Calculated properties

When interstitial N at the Lomer edge dislocation in Si (Fd-3m) (Burgers vector 1/2⟨110⟩, line along ⟨110⟩, glide plane (001), core structure: 5/7 ring, one defect per 15.4 Å of line) is calculated with HSE06 on r²SCAN geometries (remark: the same calculation in r2SCAN missed its lab check; the crystal between the cell's cores is strongly sheared), the binding energy to the dislocation (positive if they attract, Fermi level 0.23 eV above the valence band) is 1.79 eV and the binding energy to the dislocation (positive if they attract, Fermi level 0.93 eV above the valence band) is 2.09 eV.

When Cu_i at the As-terminated core of the 90° Shockley partial in GaAs (F-43m, cubic) (Burgers vector 1/6⟨112⟩, line along ⟨110⟩, glide plane (111), core structure: glide set, with the double-period reconstruction, one defect per 16.0 Å of line) is calculated with r²SCAN (remark: this method missed its lab check in Si; includes the potential of a charged line, which depends on the cell), the binding energy to the dislocation (positive if they attract, Fermi level 0.2 eV above the valence band) is 0.58 eV and the binding energy to the dislocation (positive if they attract, Fermi level 0.82 eV above the valence band) is 2.49 eV.

We ran HSE06 on r²SCAN geometries on vanadium on the silicon sublattice at the Si core of a basal 30° Shockley partial in SiC (P63mc, hexagonal) (4H polytype, Burgers vector 1/3⟨1-100⟩, line along ⟨11-20⟩, glide plane (0001), core structure: glide set, with its core atoms paired along the line, one defect per 12.3 Å of line) (remark: the same calculation in r2SCAN missed its lab check in Si) and found that its binding energy to the dislocation (positive if they attract, charge 0) is 0.65 eV, its binding energy to the dislocation (positive if they attract, charge +1) is 0.43 eV and its binding energy to the dislocation (positive if they attract, charge -1) is 0.70 eV.

When Mg_i at the mixed-type threading dislocation (b = a+c) in GaN (P63mc, hexagonal) (b = (1/3)⟨11-23⟩, u = [0001], gliding on (1-100), lowest-energy core of those found, linear defect density 1/(10.4 Å)) is calculated with HSE06 on r²SCAN geometries (remark: the same calculation in r2SCAN missed its lab check in Si; the core shifts or is rebuilt, so it depends on the defects' spacing; may not be converged with the cell's size; the clean core glided as it trapped holes), the binding energy to the dislocation (positive if they attract, Fermi level 1 eV above the valence band) is 3.60 eV and the binding energy to the dislocation (positive if they attract, Fermi level 2.79 eV above the valence band) is 6.22 eV.